Simulation summary

Compound	Case	Theory	Result
bare (111)-oriented nickel surface	ordered monolayer of the phosphonic acid C12H27O3P (R-PO(OH)2 → RPO3H* + ½ H2, R = dodecyl), coverage 4.81 molecules nm⁻², 1 per surface cell	rev-vdW-DF2	number of gauche bonds in the tails 0 per cell; mean number of bonds to the surface 2 per molecule; mean bond length from the molecule's O to the surface's Ni 1.97 Å
bare (0001)-oriented ruthenium surface	ordered monolayer of the amine C10H6F17N (R-NH2 → RNH2*, R = 1H,1H,2H,2H-perfluorodecyl), coverage 2.27 molecules nm⁻², 1 per surface cell	rev-vdW-DF2	number of gauche bonds in the tails 0 per cell; mean number of bonds to the surface 1 per molecule; bond length from the molecule's N to the surface's Ru 2.22 Å
pristine tetragonal W2N (001), isostructural with β-Mo2N	ordered monolayer of the thiol C10H5F17S (R-SH → RS* + ½ H2, R = 1H,1H,2H,2H-perfluorodecyl), coverage 3.64 molecules nm⁻², 2 per surface cell	rev-vdW-DF2	number of gauche bonds in the tails 2 per cell; mean number of bonds to the surface 3 per molecule; mean bond length from the molecule's S to the surface's W 2.71 Å